First-principles data

DFT (r2SCAN) predicts that the (001) surface plane of MnP-type CrP (8.9 Å thick layer) has a net magnetic moment of 0.98 μB per atom. DFT (PBEsol) gives the (110) surface of IrMn [P4/mmm] (3.7 Å film) (remark: doubtful) a net magnetic moment of 1.64 μB per atom.